Computed values

| crystal | symmetry | system | method | remark | ΔE$_{f}$ [eV] |
|---|---|---|---|---|---|
| MgNb$_{2}$Ir$_{3}$ | No. 123 | neutral niobium-on-magnesium antisite defect (NbMg), vs. pure elements, 24 atoms/cell | HSE | doubtful: it includes the strain energy of another functional's geometry | -0.41 |